DFT results

cubic LaPtSb in #216
functional: r2SCAN, for one domain at 0 K
magnitude of the longitudinal piezoelectric coefficient d$_{33}$ along c: 0.0 pC/N